Ge₇C (space group Amm2, orthorhombic) by LDA -> volume 20.9 Å³/atom
Cd2MgSSe2 (space group I-4m2) by PBE -> volume 27.5 Å³/atom